Computed values

Pt4Sn [I4/m]
functional: DFT (r2SCAN)
modulus of rigidity: 28 GPa
modulus of elasticity: 80.5 GPa

monoclinic YCuO2 [C2/m]
functional: r2SCAN+U
modulus of rigidity: 26 GPa
modulus of elasticity: 71 GPa

triclinic Ge34Sb5 [P-1]
functional: r2SCAN+rVV10
modulus of rigidity: 39 GPa
modulus of elasticity: 96 GPa

monoclinic Ti6O11 [C2/m]
functional: DFT (r2SCAN)
modulus of rigidity: 76 GPa
modulus of elasticity: 200 GPa

orthorhombic LaAg2Sb2 [Cmcm]
functional: r2SCAN+rVV10
modulus of rigidity: 31 GPa
modulus of elasticity: 80 GPa

triclinic Hf3SnB8O20 [P1]
functional: DFT (r2SCAN)
modulus of rigidity: 137 GPa
modulus of elasticity: 344 GPa

orthorhombic CsLa2AgSe4 [Cmcm]
functional: r2SCAN+rVV10
modulus of rigidity: 21 GPa
modulus of elasticity: 53 GPa

NbMoAs2S4 [P21/c]
functional: DFT (r2SCAN)
modulus of rigidity: 24 GPa
modulus of elasticity: 59 GPa

trigonal YGa3Te6 [P-31c]
functional: r2SCAN+rVV10
modulus of rigidity: 9 GPa
modulus of elasticity: 22 GPa

orthorhombic TaNi5Be2 [Cmmm]
functional: DFT (r2SCAN)
modulus of rigidity: 66 GPa
modulus of elasticity: 178 GPa

tetragonal NaCuZnSiS4 [I-4]
functional: DFT (r2SCAN)
modulus of rigidity: 22 GPa
modulus of elasticity: 60 GPa

monoclinic MgAl2O4 [P2/c]
functional: DFT (r2SCAN)
modulus of rigidity: 131 GPa
modulus of elasticity: 327 GPa
expt.: MgAl2O4 (Fd-3m): shear modulus = 108 GPa; MgAl2O4 (spinel, Fd-3m): Young's modulus = 240 GPa (ceramic, sintered, 3-10% porosity)